Computed values

ZB GaAs, O-O pair (O_As–O_As), charge +2, atom: As with 4 Ga at 2.44 to 2.56 Å, 3.8 Å from the defect
functional: r2SCAN ΔSCF
remark: such values missed their lab check; one k-point can split like atoms by about 0.3 eV
change in arsenic 3d binding energy from its perfect-crystal value: 0.46 eV
initial-state As 3d binding-energy shift with respect to the pristine crystal: 0.51 eV
final-state contribution to the As 3d core-level shift relative to the perfect crystal: -0.05 eV

CuAu-I ordered InGaAs2 in P-4m2, interstitial H, In and Ga in alternate (001) planes (the real alloy is mostly random), charge +1, atom: As with 1 H at 1.54 Å, 1 Ga at 2.48 Å and 2 In at 2.64 Å, 1.5 Å from the defect
functional: PBEsol ΔSCF on r2SCAN geometries
remark: such values missed their lab check; one k-point can split like atoms by about 0.3 eV
change in arsenic 3d binding energy from its perfect-crystal value: 0.68 eV

diamond cubic Si, N-As pair (N_Si–As_Si), charge 0, atom: As with 3 Si at 2.38 Å, part of the defect
functional: HSE06 ΔSCF on r2SCAN geometries
remark: such values missed their lab check; one k-point can split like atoms by about 0.3 eV
As 3d XPS chemical shift vs. As on the Si site (q = +1): -1.35 eV